[r2SCAN + Kubo-Greenwood on PBEsol geometries] cubic scandium trialuminide in #221, random distribution of Ta on the Sc sublattice, 23% of Sc sites, equivalent to 5.8 per 100 total lattice sites, no thermal vibrations, isotropic average: residual electrical resistivity = 26.7 uOhm cm, ratio of residual resistivity ρ_0 to defect content = 4.6 μΩ cm per % of sites